Calculated properties

BC2N in P2221 (-1% uniaxial strain along [001]) was studied in DFT (PBEsol), where its volume per atom equals 5.8 A^3/atom.

CdCoO₃ in P4/mmm, no. 123 (input structure in space group P4/mmm) was studied in SevenNet-l3i5 (machine-learned potential) (remark: doubtful: it relaxed to a cell whose proportions differ from the given one's by over 8%), where its volume per atom equals 10.7 A^3/atom.

Pd₃Hg in Pm3̄m, no. 221 was studied in MACE-MPA-0 (machine-learned potential), where its volume per atom equals 16.8 A^3/atom.

MgZn₂O₃ in Cmc2₁, no. 36 (+0.8% strain applied along the [010] axis) was studied in DFT (PBE), where its volume per atom equals 12.4 A^3/atom.